| crystal | space group | method | result |
|---|---|---|---|
| O2Sr3 | P-3m1 | r2SCAN meta-GGA | net magnetization 0.00 μ_B/atom |
| AgBiI | P-3m1 | optB86b-vdW | mean atomic volume 37.0 A^3/atom |
| HfMn | Pm-3m | r2SCAN meta-GGA | mean atomic volume 17.8 A^3/atom |
| CaSbSi2 | C2/m | r2SCAN meta-GGA | formation enthalpy -0.32 eV per atom |
| PtS2Zn | R-3 | r2SCAN+rVV10 | formation enthalpy -0.44 eV per atom |
| TiVFe6 | R-3m | r2SCAN meta-GGA | mean atomic volume 12.3 A^3/atom |
| As2Se5Zr | P-1 | r2SCAN+rVV10 | formation enthalpy -0.66 eV per atom |
| Fe6In4MnO18Sn | P312 | r2SCAN+U | net magnetization 0.17 μ_B/atom |
| Ge5Nb3 | P31 | r2SCAN meta-GGA | formation enthalpy -0.28 eV per atom |
| CrFeGe | P-62m | r2SCAN meta-GGA | formation enthalpy 0.03 eV per atom |
| In2NiPd5 | Cmmm | r2SCAN meta-GGA | mean atomic volume 15.5 A^3/atom |
| Cr2SnTe5 | P3 | r2SCAN+rVV10 | mass per unit volume 6.29 g/cm3; decomposition energy (negative if stable) 36 meV/atom; energy of cohesion 3.26 eV per atom; total DOS at the Fermi energy 0.37 per eV per atom |